Calculated properties

ZrHf3O8 in Pmm2, orthorhombic, neutral Hf vacancy (site 1 of 2), supercell size: 24 atoms / PBE / total magnetic moment per cell: 3.999 μB / maximum spin magnetic moment on a single atom: 0.595 μB
diamond cubic silicon(001), hydrogen-terminated film, 20.4 Å thick / PBEsol / ionization potential: 4.78 eV
AlInSc2N4 in Pmm2, orthorhombic / r²SCAN / hole conductivity effective mass (directional harmonic mean): 0.588 m_0
AlGa3PAs3(010) in Cm, monoclinic, d_slab = 9.9 Å / rSCAN (remark: doubtful: it includes the strain energy of another functional's geometry) / γ_surf: 0.79 J/m^2
lithium aluminum hydride in Cmm2, orthorhombic, O substitutional on H (1-fold site), 6.25% O-doped, under +0.75% (110) epitaxial strain / PBEsol / mean dopant–nearest-neighbour distance: 1.739 Å / change in average atomic volume: -3.621 %
SnZrPbBaO6 in Pmm2, orthorhombic / LDA / theoretical density: 7.763 g/cm³ / average distance from each atom to its closest neighbor: 2.173 Å / unit cell dimension a: 5.784 Å / unit-cell edge length b: 5.810 Å / c lattice constant: 4.141 Å / mean interatomic distance between lead and its 4 nearest neighbouring atoms: 2.598 Å
In3Al in I4/mmm, tetragonal / r²SCAN / volume: 23.8 Å^3/atom
Si2CGe in P3m1, trigonal, S substitutional on C, 1 in every 9 substituted / GFN1-xTB (tight binding) / average DOS within approximately ±0.4 eV of the Fermi level: 0.234 states/eV per atom
In3Lu2N5 in Immm, orthorhombic / PET-OMat-S+D3(BJ) (machine-learned potential) / formation energy from the elements: -0.77 eV/atom
zinc blende gallium nitride, Al substitutional on Ga, 1 in every 16 substituted / PBE / calculated width of the largest electronic gap close to EF: 2.048 eV / calculated energy of the lowest unoccupied state relative to the highest occupied state: 2.048 eV [experimental value: undoped GaN (zincblende, F-43m): band gap 3.3 eV (0 K, direct)]
SnTi3Se8, neutral Sn on the Se site (next to 1 Sn and 2 Ti) in a sheet, 36-atom simulation cell, with respect to the elemental phases / PBE (remark: doubtful: it includes the strain energy of another functional's geometry) / defect formation enthalpy ΔHf: 1.05 eV
Ga2SeS in P-3m1, neutral Ga vacancy (next to 1 Ga and 3 Se), 32-atom cell, from the pure elements / SevenNet-l3i5 (machine-learned potential) (remark: doubtful: it includes the strain energy of another functional's geometry) / defect formation enthalpy ΔHf: 2.63 eV
hexagonal close-packed aluminum(10-10), d_slab = 9.8 Å / PBEsol / average DOS within approximately ±0.2 eV of the Fermi level: 0.498 states/eV per atom
MoW2NbSe8 in Pmm2, orthorhombic, neutral native Nb interstitial, 24-atom simulation cell, with respect to the elemental phases / PET-OMat-S (machine-learned potential) (remark: doubtful: it includes the strain energy of another functional's geometry) / defect formation enthalpy ΔHf: 3.16 eV
Al5P4As(11-20) in R3m, rhombohedral, d_slab = 7.8 Å / PBE / γ_surf: 0.83 J/m^2
TiAl in Pmmm, (110) surface, 7.1 Å film / PBEsol / calculated bandgap energy: 0.00 eV [experimental value: bulk TiAl (phase not stated): band gap 0 eV (metallic, no gap)]